According to HSE06@PBE, Zn2As3I (C2/c) has a computed smallest direct gap of 1.901 eV.
In experiments on GaInO3 (β-Ga2O3 type, C2/m), the band gap is 3.3 eV (approximate). At the HSEsol level, rhombohedral GaInO₃ (R3̄) shows a computed smallest direct gap of 3.473 eV.
At the HSE06 level, tetragonal Ba₃SrZr₂Pb₂O₁₂ (I4mm) shows a computed smallest direct gap of 1.704 eV.
At the HSE06@PBE level, rhombohedral InAlSb₂ (R3m) (+1.5% (0001) biaxial strain, out-of-plane dimension fixed) shows a computed smallest direct gap of 0.882 eV.